Computed values

## Ru2Al3 (I4/mmm), In incorporated on the Ru sublattice, 1/10 substitution
revTPSS results
density of electronic states g(E) within roughly 0.4 eV on either side of the Fermi level: 0.293 states/eV per atom

## copper germanium sulphide (Cu2GeS3) (Imm2), P incorporated on the S sublattice (next to 3 Cu and 1 Ge), 1/15 substitution
DFT-PBEsol results
density of electronic states g(E) within roughly 0.4 eV on either side of the Fermi level: 0.214 states/eV per atom

## MgTi4S8 (R-3m)
r2SCAN+D3(BJ) results
density of electronic states g(E) within roughly 0.4 eV on either side of the Fermi level: 0.481 states/eV per atom

## PdHgRh2O6 (Cmmm), S incorporated on the O sublattice (2-fold site), 1/18 substitution
DFT-r2SCAN results
density of electronic states g(E) within roughly 0.4 eV on either side of the Fermi level: 0.625 states/eV per atom

## W4C3 (R-3m)
DFT-HSE06 results
density of electronic states g(E) within roughly 0.4 eV on either side of the Fermi level: 0.388 states/eV per atom

## HfZrNi3 (Cmc21)
DFT-HSE06 results
density of electronic states g(E) within roughly 0.4 eV on either side of the Fermi level: 0.698 states/eV per atom
ΔE_mix vs. Cmce Zr2Ni3 and Cmce Hf2Ni3: -0.314 meV/atom

## SrMgAl3 (I-4m2)
optB88-vdW results
density of electronic states g(E) within roughly 0.4 eV on either side of the Fermi level: 0.309 states/eV per atom

## Sc3MnS6 (R3), Hf incorporated on the Sc sublattice (site 1 of 3), 1/9 substitution
r2SCAN+rVV10 results
remark: doubtful: the average over energy may be far from the value at the Fermi level itself, and can even change the other way
density of electronic states g(E) within roughly 0.4 eV on either side of the Fermi level: 0.228 states/eV per atom

## CaNbO3 (R3c), Ag incorporated on the Ca sublattice, 1/6 substitution
DFT-PBEsol results
density of electronic states g(E) within roughly 0.4 eV on either side of the Fermi level: 0.293 states/eV per atom

## Ga6N2PAs3 (P1), S incorporated on the N sublattice (site 2 of 2), 1/4 substitution
DFT (LDA) results
density of electronic states g(E) within roughly 0.4 eV on either side of the Fermi level: 0.102 states/eV per atom

## ScCo4Al (F-43m), Ga incorporated on the Co sublattice, 1/16 substitution
DFT-HSE06 results
remark: doubtful: the cells may be in different spin or electronic states, so their differences needn't come from the stated change
density of electronic states g(E) within roughly 0.4 eV on either side of the Fermi level: 0.277 states/eV per atom
spin polarisation of the electronic states near the Fermi level: 17.46 %
total magnetic moment per cell: 24.01 Bohr magnetons
largest on-site spin moment: 1.910 Bohr magnetons

## Rh3CoNi3Al7 (P1), neutral Ni-on-Al antisite (site 4 of 7), 28-atom supercell
OFR2 results
density of electronic states g(E) within roughly 0.4 eV on either side of the Fermi level: 0.548 states/eV per atom

## YRh4Ga6 (P-6m2), Co incorporated on the Rh sublattice (10-fold site), 1/12 substitution
DFT-PBEsol results
density of electronic states g(E) within roughly 0.4 eV on either side of the Fermi level: 0.406 states/eV per atom

## Nb3Mo3Al2C4 (P3m1), neutral Nb vacancy defect (site 1 of 3), 48-atom supercell
DFT-PBEsol results
remark: doubtful: the cells may differ in a second way, such as a distortion that only some of them made, so their differences needn't come from the stated change
density of electronic states g(E) within roughly 0.4 eV on either side of the Fermi level: 0.483 states/eV per atom

## Ta7Nb7V7C12P2 (P1), dopant pair: middle
DFT-HSE06 results
density of electronic states g(E) within roughly 0.4 eV on either side of the Fermi level: 0.389 states/eV per atom

## LaMn2Al2C (P4/mmm), neutral Mn vacancy defect, 24-atom supercell
DFT-r2SCAN results
remark: doubtful: the cells may be in different spin or electronic states, so their differences needn't come from the stated change
density of electronic states g(E) within roughly 0.4 eV on either side of the Fermi level: 0.498 states/eV per atom
spin polarisation of the electronic states near the Fermi level: -12.27 %

## Zr6AgIn (Pm-3)
DFT (LDA) results
density of electronic states g(E) within roughly 0.4 eV on either side of the Fermi level: 1.007 states/eV per atom

## Rb2OsF6 (P-3m1), neutral F self-interstitial, 27-atom supercell
r2SCAN+rVV10 results
remark: doubtful: the cells may differ in a second way, such as a distortion that only some of them made, so their differences needn't come from the stated change
density of electronic states g(E) within roughly 0.4 eV on either side of the Fermi level: 0.161 states/eV per atom

## Ti4Al3 (Cmmm), Si incorporated on the Al sublattice, 1/12 substitution
HSE12s results
density of electronic states g(E) within roughly 0.4 eV on either side of the Fermi level: 0.449 states/eV per atom

## BaPt2P2 (I4/mmm), neutral P self-interstitial, 25-atom supercell
HISS results
density of electronic states g(E) within roughly 0.4 eV on either side of the Fermi level: 0.195 states/eV per atom

## Fe8Ga (Immm)
HISS results
density of electronic states g(E) within roughly 0.4 eV on either side of the Fermi level: 0.267 states/eV per atom
spin polarisation of the electronic states near the Fermi level: -29.91 %
largest on-site spin moment: 2.980 Bohr magnetons

## TiRh2Si (I4/mmm)
r2SCAN+SOC results
density of electronic states g(E) within roughly 0.4 eV on either side of the Fermi level: 0.462 states/eV per atom

## IrRh7 (Fm-3m), neutral Rh vacancy (next to 2 Ir and 10 Rh), 32-atom cell
r2SCAN+D3(BJ) results
density of electronic states g(E) within roughly 0.4 eV on either side of the Fermi level: 1.270 states/eV per atom

## Ca2IrRhSi2 (P21/m)
DFT-PBEsol results
density of electronic states g(E) within roughly 0.4 eV on either side of the Fermi level: 0.480 states/eV per atom

## V3P (I-4)
HSEsol results
density of electronic states g(E) within roughly 0.4 eV on either side of the Fermi level: 0.509 states/eV per atom

## YHfGe (P4/nmm), Zr incorporated on the Hf sublattice, 1/8 substitution
DFT-PBEsol results
density of electronic states g(E) within roughly 0.4 eV on either side of the Fermi level: 0.810 states/eV per atom

## Mg4CuO5 (I4/mmm), Au incorporated on the Cu sublattice, 1/5 substitution
DFT-r2SCAN results
density of electronic states g(E) within roughly 0.4 eV on either side of the Fermi level: 0.125 states/eV per atom
spin polarisation of the electronic states near the Fermi level: -11.48 %
total magnetic moment per cell: 3.229 Bohr magnetons
largest on-site spin moment: 0.542 Bohr magnetons

## FeW3 (Fm-3m), Ru incorporated on the W sublattice (next to 8 W), 1/24 substitution
DFT-PBEsol results
density of electronic states g(E) within roughly 0.4 eV on either side of the Fermi level: 0.817 states/eV per atom
spin polarisation of the electronic states near the Fermi level: 22.99 %
total magnetic moment per cell: 14.74 Bohr magnetons
largest on-site spin moment: 1.835 Bohr magnetons

## TaV5C6 (C2/m)
MS1 results
density of electronic states g(E) within roughly 0.4 eV on either side of the Fermi level: 0.521 states/eV per atom

## Zr5TiC6 (C2/m)
DFT-PBEsol results
density of electronic states g(E) within roughly 0.4 eV on either side of the Fermi level: 0.161 states/eV per atom

## Co2Ni2PdSi10 (Imm2)
vdW-DF-cx results
density of electronic states g(E) within roughly 0.4 eV on either side of the Fermi level: 0.197 states/eV per atom

## Nb4B2SnSe (Amm2)
DFT-PBEsol results
remark: doubtful: the average over energy may be far from the value at the Fermi level itself, and can even change the other way
density of electronic states g(E) within roughly 0.4 eV on either side of the Fermi level: 0.403 states/eV per atom